First-principles data

* NO on Ir(111) with 7.8 preadsorbed CO per nm², 1.03 nm² of surface per periodic cell: RPBE//rev-vdW-DF2 (remark: the same calculation in rev-vdW-DF2 missed its lab check on clean surfaces) E_ads (negative if bound) -0.88 eV, ΔΔE_ads vs. clean surface (positive = weaker binding) 0.67 eV
* OH adsorbed on fluorinated hexagonal La2O3(0001) with 15.0 F per nm², molecularly adsorbed at 0.83 per nm²: ωB97M-V//r2SCAN+rVV10 (remark: not checked against measurements; one of several forms of this termination; the surface is metastable, as it has a lower form; a bond of the surface opens) adsorption energy E_ads (negative = exothermic) -1.51 eV